## rhombohedral ScInGa₂N₄ (R3m, No. 160)
MACE-MPA-0 (machine-learned potential) results
enthalpy of formation: -0.40 eV/atom

## hexagonal boron nitride (P6₃/mmc, No. 194), optimized from the NiAs prototype
LDA results
remark: doubtful: it includes the strain energy of another functional's geometry
structural energy difference relative to the P63/mmc form: 1685 meV/atom

## monoclinic NbTi₃O₈ (C2/m, No. 12), [100] axis strained by +2.4%, remaining dimensions unchanged
MACE-MPA-0 (machine-learned potential) results
strain energy E_s: 4.340 meV/atom
σ (uniaxial, tension positive): 5.081 GPa

## hexagonal Ba₃BAsO₃ (P6₃/mmc, No. 194)
HSE06@PBE results
theoretical E_g: 2.31 eV